| Compound | Space group | System | Theory | Heat of formation [eV/atom] |
|---|---|---|---|---|
| RbCrSnSe<sub>4</sub> | P1, No. 1 | P1 ordering, 56% unlike pairs | PBEsol | -0.67 |